According to PBEsol0+SOC, GeSnO₄ (P2₁/c) has a theoretical smallest direct gap of 3.694 eV.
At the HISS level, Zn₂STe (P3m1) (+2.4% biaxial strain in the (11-20) plane, other dimensions held) shows a theoretical smallest direct gap of 1.325 eV, an E_strain of 12.21 meV/atom and an average of the two in-plane principal stresses (tension taken as positive) of 3.236 GPa.